Simulation summary

formula & symmetry & system & functional & remark & result & observed \\
\hline
tetragonal SrLi4Se2Br2 & No. 123 & uniaxial strain ∥ [110]: -1.5% & DFT (PBE) & - & directional harmonic mean hole mass ⟨1/mh*⟩⁻¹ 0.864 m0; E(ε) − E(0) 0.800 meV per atom; σ_uniaxial (tensile > 0) -0.620 GPa & - \\
TaNS & C2/m & - & DFT (PBEsol) & - & directional harmonic mean hole mass ⟨1/mh*⟩⁻¹ 1.087 m0 & - \\
trigonal titanium dioxide (TiO2) & No. 154 & uniaxial strain ∥ [1-100]: +0.8% & DFT (PBEsol) & doubtful & directional harmonic mean hole mass ⟨1/mh*⟩⁻¹ 1.685 m0 & unstrained TiO2 (anatase, I41/amd): hole mass 0.8 m_e \\
rhombohedral zinc metasilicate (ZnSiO3) & No. 155 & - & rSCAN & doubtful & directional harmonic mean hole mass ⟨1/mh*⟩⁻¹ 1.335 m0 & - \\
cubic ordered Cd0.5Mg0.5Ga2O4 & No. 216 & - & DFT (PBEsol) & doubtful & directional harmonic mean hole mass ⟨1/mh*⟩⁻¹ 3.443 m0 & - \\
GaB5N6 & P-62m & - & DFT-LDA & - & directional harmonic mean hole mass ⟨1/mh*⟩⁻¹ 0.885 m0 & - \\
orthorhombic potassium zirconate (K2ZrO3) & No. 62 & applied [001]–[010] shear of +2.25% & DFT (PBEsol) & - & directional harmonic mean hole mass ⟨1/mh*⟩⁻¹ 2.321 m0; E(ε) − E(0) 0.540 meV per atom; shear component of the stress tensor 0.440 GPa & - \\
cubic zinc sulfate (ZnSO4) & No. 216 & at 3 gigapascals & DFT (PBE) & doubtful & directional harmonic mean hole mass ⟨1/mh*⟩⁻¹ 6.566 m0 & - \\